DFT results

[B2GP-PLYP-D3(BJ)//ωB97X-D3(BJ)] electron-impact dissociative attachment of TaHCl₃ gas forming TaHCl₂ and Cl⁻ (remark: not checked against measurements): thermochemical threshold energy at 0 K = 1.13 eV
[r²SCAN+rVV10//rev-vdW-DF2] the reaction W(C2H4)Cl4* → WCl4* + C2H4* on W(110) (remark: this method puts whole depositions too far uphill): reaction energy (each species adsorbed separately) = -0.49 eV
[LAK on r²SCAN geometries] a-InGaZnO (In:Ga:Zn = 1:3:2), O atom (bonded to 2 Ga and 1 Zn; 2.84 Å from the defect) at an O vacancy holding one H (charge -1; as H on metal; the missing O was bonded to 3 Ga; nearest metals Ga at 1.4 Å, In at 2.1 Å, Zn at 2.4 Å, Ga at 3.3 Å and Ga at 3.4 Å) (remark: such values missed their lab check; a learned potential made the glass; metals trap two of the electrons, and in HSE06 such forms are almost never as stable as charge +1): quadrupole coupling C_Q of ¹⁷O = 4.91 MHz
[PBE0-D3(BJ)//ωB97X-D3(BJ)] gas-phase dissociative electron attachment e⁻ + Ir(C5Me5)(CO) → Ir(CO)⁻ + C5Me5 (remark: not checked against measurements; a ground state's spin is unsure): thermochemical threshold energy at 0 K = 2.11 eV
[HSE06//r²SCAN+rVV10] OH-terminated a-Al₂O₃ (rearranged) after substitution of Cl for 1.8 OH per nm², reaction OH(surface) + HCl(g) → Cl(surface) + H2O(g), in-plane supercell area: 1.11 nm2 (remark: not checked against measurements; a rebuilt layer, which a real surface needn't reach; one patch of a glass that a learned potential made): mean reaction energy (from zero up to this coverage) = -0.34 eV, mean reaction energy (from 0.9 per nm² up to this coverage) = -0.29 eV
[PBE0-D3(BJ)/SMD//B3LYP-D4] the aqueous cleavage of the Si-O bond of SiF3-OSiH3 (a cluster model of SiO2) by H2PO4⁻, 3 further explicit waters, etchant at 1 mol/L, associative path (remark: this method missed its lab check): Gibbs energy barrier at 25 °C (largest rise from the reactants or any minimum reached first) = 30.0 kJ/mol, log10 of the Eyring rate per bond in s⁻¹ (25 °C, 1 mol/L of etchant) = 7.5
[PBE0-D3(BJ)] gas-phase reaction V(NMe2)4 + NH3 → V(NH2)(NMe2)3 + HNMe2: magnitude of the transition state's imaginary frequency = 1151 cm-1, N-H distance in the transition state (breaking bond) = 1.320 Å, V-N distance in the transition state (breaking bond) = 2.091 Å, N-H distance in the transition state (forming bond) = 1.237 Å, V-N distance in the transition state (forming bond) = 2.188 Å
[r²SCAN+rVV10+SOC] I adatom on a freestanding 2H-WSe₂ monolayer (remark: such values missed their lab check): transition level above valence band (+1/0) = -0.61 eV, transition level below conduction band (+1/0) = 2.03 eV, transition level relative to the vacuum level (+1/0) = -5.70 eV, transition level above valence band (0/-1) = 0.68 eV, transition level below conduction band (0/-1) = 0.73 eV, transition level relative to the vacuum level (0/-1) = -4.41 eV
[ωB97X-D3(BJ)] gaseous SiCl3(OSiMe3)⁺, doublet, cation of: trichloro(trimethylsiloxy)silane: Hirshfeld spin population on the trimethylsiloxo ligand = 0.99
[rev-vdW-DF2] lone sodium atom on a free-standing one-layer 1H-NbS₂ membrane with one missing S atom in the top face, adsorption from the upper side, relaxed: Bader charge of Na = 0.89 e, Hirshfeld moment of Na = 0.00 μB, net spin moment = 0 μB, shortest Na-S distance = 2.77 Å
[transition-state theory on r²SCAN+rVV10 (no better than guessing on published processes)] bare TiN(100) versus amorphous SiO₂ with 4.1 OH per nm², initial uptake of tricarbonyl(1,3-cyclohexadiene)ruthenium after the inhibitor butanethiol (100 Pa; a full layer wherever it stays), precursor pressure at the surface 10 Pa (remark: this method missed its lab check on sticking probabilities; first steps on ideal surfaces, not a film's selectivity; one patch of a glass that a learned potential made; the limits are for a further step that takes 1 s or no time; the slab has a lower form; this approach missed its lab check on selectivity; uptake on SiO2 may be too low; uptake on TiN(100) is rough): lower limit of log10 of the uptake rate on TiN(100) over that on SiO2 (150 °C) = -60.9, lower limit of log10 of the uptake rate on TiN(100) over that on SiO2 (250 °C) = -49.3, lower limit of log10 of the uptake rate on TiN(100) over that on SiO2 (350 °C) = -41.4, upper limit of log10 of the uptake rate on TiN(100) over that on SiO2 (150 °C) = -53.1, upper limit of log10 of the uptake rate on TiN(100) over that on SiO2 (250 °C) = -40.6, upper limit of log10 of the uptake rate on TiN(100) over that on SiO2 (350 °C) = -34.3
[r²SCAN+rVV10//rev-vdW-DF2] NH₂NH* → NHNH* + H* on Rh(211) (remark: the same calculation in rev-vdW-DF2 missed its lab check; the slab's lower magnetic state isn't used): activation barrier from the adsorbed reactant = 0.97 eV
[PBE0-D3(BJ)//ωB97X-D3(BJ)] gas-phase dissociative electron attachment e⁻ + Mo(iPr)F5 → MoF5⁻ + iPr (remark: not checked against measurements): thermochemical threshold energy at 0 K = -2.18 eV
[PBEsol on HSE06 geometries] Si, defect pair of hydrogen at an interstitial site and substitutional silver (Hᵢ–Ag_Si), charge -1, spin 1/2, about Cs symmetry, nucleus: Ag with 1 H at 1.76 Å and 4 Si at 2.36 to 2.79 Å, part of the defect, 2.45 Å from the atom with the most spin (remark: transition-metal guests' couplings missed their lab check; not fully relaxed; the orbital term is left out, and may be large): isotropic ¹⁰⁷Ag hyperfine coupling a = 5.41 MHz, axial ¹⁰⁷Ag hyperfine coupling b (A∥ = a + 2b) = -13.7 MHz
[ωB97M-V//r²SCAN+rVV10] amorphous Si3N4 with 4.3 NH2 and 4.3 NH per nm², reaction N-H* + SiH2(NEt2)2 → N-SiH2(NEt2)* + HNEt2 (SiH2(NEt2)2 = bis(diethylamino)silane), 2.33 nm² cell (remark: not checked against measurements; its edge-sharing tetrahedra may be unusually reactive; one patch of a glass that a learned potential made; the slab has a lower form): reaction energy (from the separated reactants to the adsorbed products) = -0.97 eV, reaction energy (from the separated reactants to the separated products) = -0.61 eV, desorption energy of the gaseous product = 0.36 eV
[RPBE//rev-vdW-DF2] reaction Ti(C₂H₅)Cl₃* → TiCl₃* + C₂H₅* on Al-terminated γ-TiAl(110) (remark: this method puts whole depositions too far uphill; may include the slab's own magnetism): reaction energy (each species adsorbed separately) = 0.07 eV
[r2SCAN] RuTi [Pm-3m], Al migration by the vacancy mechanism, on Ti's site, paired with a vacancy of Ti: Bader charge of Al (in the lowest state) = 1.86 e, magnetic moment of Al (in the lowest state) = 0.0 μB, relaxation volume (in the lowest state) = -8.4 Å³, shortest Al-Ru distance (in the lowest state) = 2.66 Å, shortest Al-Ti distance (in the lowest state) = 3.01 Å
[PBEsol (partly with r²SCAN force constants) + T-matrix and Boltzmann transport] cubic BAs, chlorine-for-arsenic substitution (Cl_As), neutral charge state, spin magnetic moment 2 μB (remark: the same calculation in r2SCAN missed its lab check; leaves out scattering by the defect's spin or reorientation; from a small supercell, whose images affect the defect strongly): threshold defect concentration (lowering the lattice thermal conductivity at 300 K by 10%) = 6.1e+17 cm⁻³, threshold defect concentration (lowering the lattice thermal conductivity at 300 K by 50%) = 6.1e+18 cm⁻³
[r²SCAN on HSE06 geometries] monoclinic HfO₂ [P2₁/c], defect pair of an oxygen-site vacancy and an indium-for-hafnium substitution (V_O–In_Hf), charge 0, spin 1/2, on the O site with 3 Hf at a mean 2.08 Å, about C1 symmetry, nucleus: O with 3 Hf at 2.14 to 2.21 Å and 1 In at 2.19 Å, 2.19 Å from the atom with the most spin (remark: this charge is never the stable one): quadrupole coupling eQVzz/h of ¹⁷O = -1.41 MHz, net spin on the atom (in its Voronoi cell) = 0.040 electrons
[PBE0-D3(BJ)//ωB97X-D3(BJ)] gas-phase dissociative ionization e⁻ + BHMe2 → BHMe + CH3⁺ + 2 e⁻ (remark: not checked against measurements): thermochemical threshold energy at 0 K = 14.35 eV
[r2SCAN] silicon-doped, cation-deficient Al₀.₆₇Sc₀.₃₃N, hexagonal BN-like polymorph with planarity enforced, 12.5% dopant and 4.17% compensating vacancies on cation sites, cell and ions relaxed to zero stress, single Al₂₄Sc₁₆Si₆N₄₈ SQS cell (remark: not checked against measurements): lattice constant a = 3.413 Å, lattice constant c = 4.289 Å
[transition-state theory on rev-vdW-DF2//r²SCAN+rVV10] bare Co(0001), reaction MoCp2H2 → MoH(C5H5)2* + H* (MoCp2H2 = bis(cyclopentadienyl)dihydridomolybdenum), 0.84 nm² cell, gas at 10 Pa (remark: this method missed its lab check on sticking probabilities; crowded by its periodic images; the adsorbed molecule has a nearly broken bond): Arrhenius activation energy of the reaction from the adsorbed state (250 °C) = 0.32 eV, log10 of the rate constant of the reaction from the adsorbed state in s⁻¹ (250 °C) = 9.8
[ωB97X-D3(BJ)] gaseous Ru(CO)4(OH2), name: aquatetracarbonylruthenium: Hirshfeld charge on the Ru atom = 0.19 e, least positive Hirshfeld charge on one carbonyl ligand = -0.14 e, most positive Hirshfeld charge on one carbonyl ligand = -0.05 e, Hirshfeld charge on the aqua ligand = 0.22 e
[r²SCAN+rVV10//rev-vdW-DF2] dissociation step *CH₃CHCH₂N(CH₃)CH₃ → *CH₃CHCH₂ + *N(CH₃)₂ on the Al-terminated (001) facet of theta-phase CuAl₂ (remark: not checked against measurements): reaction energy (each species adsorbed separately) = -0.60 eV